DFT results

Ca$_2$MgNi$_4$Al$_3$ (No. 115), in the Ca$_2$MgPt$_4$Al$_3$ lattice | TPSS | DOS near E$_F$ (about ±0.2 eV): 0.631 states/eV per atom
K$_4$AuCuAsP (No. 8), at p = 2 GPa | HSE12 | calculated bandgap: 1.94 eV
TiNbSb (No. 129) | r2SCAN | unit-cell parameter a: 3.560 Å | c: 8.830 Å | volumetric mass density: 7.792 g cm⁻³ | average nearest-neighbor distance: 2.873 Å
SnSc6Te10 (R-3m), +1.5% biaxial strain in the (0001) plane | PET-OMAD-S+D3(BJ) (machine-learned potential) | atomic volume: 27.6 Å³/atom
orpiment (As2S3) (P21/c), +2% biaxial strain in the (010) plane, other dimensions held | HSE06+D3(BJ) | calculated minimum direct band gap: 3.067 eV; vs observed: unstrained As2S3 (phase not stated): smallest direct gap = 2.9 eV (single crystal, optical absorption and reflectivity)
TiTaFeIr (No. 216) | MACE-MPA-0 (machine-learned potential) | VRH shear modulus G: 47.59 GPa | Young's modulus (Voigt–Reuss–Hill average): 131.6 GPa | stiffness matrix element C11: 216.1 GPa | stiffness matrix element C12: 173.4 GPa | stiffness matrix element C44: 80.75 GPa | Poisson's ratio ν$_H$ in the Hill approximation: 0.383
Ac$_2$SiI$_2$ (No. 164) | r2SCANh | calculated minimum direct band gap: 0.946 eV
MnPd2Ga (Fm-3m) | PBEsol+DMFT | largest long-lived d-shell local moment in the paramagnetic state: 3.896 μ_B | largest instantaneous d-shell magnetic moment: 3.990 μ_B
WRu5Al4 (P4/mmm), at 5 GPa | PBEsol | atomic volume: 13.2 Å³/atom
PtCo3 (Pm-3m), on the lattice of PtCu3 | PBEsol | magnetization M: 1.42 Bohr magnetons per atom
C$_{44}$H$_{34}$N$_2$Se$_6$ (No. 2) | HSE06+D3(BJ) | calculated bandgap: 0.00 eV
BiSbS3 (C2/m) | ωB97X | calculated bandgap: 5.91 eV